PBEsol run on WVCN (R3m), -1% uniaxial strain along [0001] finished: DOS within ~0.2 eV of EF = 0.458 states/eV per atom, mean carrier speed at the Fermi energy = 4.506 10⁵ m/s, elastic strain energy = 1.151 meV per atom, tension-positive uniaxial stress = -3.581 GPa
PBE run on Ni3CoGe4 (Pm), -3.6% biaxial strain in the (001) plane finished: DOS within ~0.2 eV of EF = 0.336 states/eV per atom
PBE run on ordered Ta0.5Nb0.5Co3 (P4/mmm), +2.4% uniaxial strain along [001], other dimensions held finished: DOS within ~0.2 eV of EF = 1.080 states/eV per atom, elastic strain energy = 7.503 meV per atom, tension-positive uniaxial stress = 8.380 GPa
AM05 run on Fe3Co2Ni (P4/mmm), -2.4% biaxial strain in the (001) plane finished: DOS within ~0.2 eV of EF = 1.120 states/eV per atom, spin polarisation in the vicinity of the Fermi level = -77.01 %, largest atomic spin magnetic moment = 2.665 μB, elastic strain energy = 2.741 meV per atom, average in-plane normal stress (+ tensile, − compressive) = -0.539 GPa
PW91 run on Al2YSi2 (P-3m1), +2.4% uniaxial strain along [1-100] finished: DOS within ~0.2 eV of EF = 0.316 states/eV per atom
PBEsol run on NiCoFe (P2/m) finished: DOS within ~0.2 eV of EF = 0.811 states/eV per atom, spin polarisation in the vicinity of the Fermi level = -62.45 %, largest atomic spin magnetic moment = 2.681 μB
PBE run on NiVSi (F-43m) finished: DOS within ~0.2 eV of EF = 1.302 states/eV per atom, mean carrier speed at the Fermi energy = 1.438 10⁵ m/s, spin polarisation in the vicinity of the Fermi level = 80.14 %, largest atomic spin magnetic moment = 0.713 μB
optB88-vdW run on AlNb4N5 (C2/m), -3% biaxial strain in the (100) plane finished: DOS within ~0.2 eV of EF = 0.336 states/eV per atom